Simulation summary

RPBE gives Mo solute at the Cu(111)∥bcc-Ta(110) CSL interface (one impurity atom per 0.78 nm², near-coincidence match of 14:10 surface cells, in-plane rotation 10.2°, misfit accommodated by straining the tantalum 3.1% and -2.7%) (remark: the same calculation in r2SCAN missed its lab check; an idealized interface, with no sites tried inside the Ta; the conductor would break within itself first) a change in Griffith work of interfacial separation per solute atom (Rice-Wang, negative if embrittling), solute on the copper fracture surface of 1.05 eV.
DFT (PBEsol) gives interfacial Ar in the Cu(111)/Si₃N₄(0001) coincidence interface (beta polymorph of Si₃N₄) (1 solute per 0.50 nm², 9:1 surface unit cell match, twist angle 0°, Si₃N₄ strain -0.3% and -0.3%) (remark: the same calculation in r2SCAN missed its lab check; an idealized interface, with no sites tried inside the Si3N4; the conductor would break within itself first; the fracture surfaces are metastable; includes a transfer of charge that parted faces wouldn't have) a free-surface minus interface segregation energy per solute atom (Rice-Wang, negative = embrittling), with the solute on the Si₃N₄ fracture surface of -3.72 eV.